First-principles data

- NH3 adsorbed on Mo(110) precovered with 1.7 (CH3)3CN per nm², 1.75 nm² cell: optB88-vdW//rev-vdW-DF2 (remark: the same calculation in rev-vdW-DF2 missed its lab check on clean surfaces; the clean surface's cell may differ in width) change in adsorption energy from the clean surface (positive if weaker) 0.09 eV
- atomic H adsorbed on Ru(0001) precovered with 3.8 CO per nm², 1.59 nm² cell: rev-vdW-DF2 (remark: this method missed its lab check on clean surfaces; the clean surface's cell may differ in width) change in adsorption energy from the clean surface (positive if weaker) 0.06 eV
- CH₃C-precovered Rh(111) (4.0 CH₃C per nm²) with adsorbed HCOOH, 1.01 nm² cell: optB88-vdW//rev-vdW-DF2 (remark: the same calculation in rev-vdW-DF2 missed its lab check on clean surfaces; an adsorbed state may be short-lived) change in adsorption energy from the clean surface (positive if weaker) -0.04 eV
- CO on the Si-terminated tetragonal MoSi₂(112) surface at an initial Cl coverage of 2.4 atoms/nm², 1.65 nm² cell: RPBE//rev-vdW-DF2 (remark: the same calculation in rev-vdW-DF2 missed its lab check on clean surfaces; the clean surface's cell may differ in width) change in adsorption energy from the clean surface (positive if weaker) -0.17 eV
- Ir(EtCp)(cod) adsorbed on Ir(111) precovered with 1.2 (EtCp) per nm², 1.61 nm² cell, cod: 1,5-cyclooctadiene: RPBE//rev-vdW-DF2 (remark: the same calculation in rev-vdW-DF2 missed its lab check on clean surfaces; it binds differently on the clean surface) change in adsorption energy from the clean surface (positive if weaker) 0.60 eV
- RuO₄* on Al-terminated RuAl(100) precovered by C₂H₅* at 4.7 nm⁻², 1.07 nm² cell: rev-vdW-DF2 (remark: this method missed its lab check on clean surfaces; the layer rearranges into a higher form than its reference, and a lower one may exist; the surface itself rearranges) change in adsorption energy from the clean surface (positive if weaker) 1.67 eV
- SiH4 adsorbed on Ni-terminated δ-Ni2Si(100) (axes b < a < c) precovered with 1.9 (EtCp) per nm², 1.57 nm² cell: rev-vdW-DF2 (remark: this method missed its lab check on clean surfaces; it may split as it lands; the clean surface's cell may differ in width) change in adsorption energy from the clean surface (positive if weaker) 0.37 eV
- Ni(acac)2 adsorbed on Al/Ni-terminated NiAl(110) precovered with 21.9 Ni per nm², 1.64 nm² cell, acac: acetylacetonate: RPBE//rev-vdW-DF2 (remark: the same calculation in rev-vdW-DF2 missed its lab check on clean surfaces; the program warned about an electronic state; it binds differently on the clean surface) change in adsorption energy from the clean surface (positive if weaker) -0.41 eV